Calculated properties

We ran HSE06-D3(BJ)//r2SCAN+rVV10 on the reaction Hf* + 4 F* + 2 CH3OH(g) → Hf vacancy + HfF2(OCH3)2(g) + 2 HF(g) at a top Hf atom (originally bonded to 6 F) on HfF4 (-111) surface (cell area 1.78 nm²) (remark: r2SCAN+rVV10 missed its lab check on which materials etch) and found that its overall reaction energy per atom removed is 3.51 eV.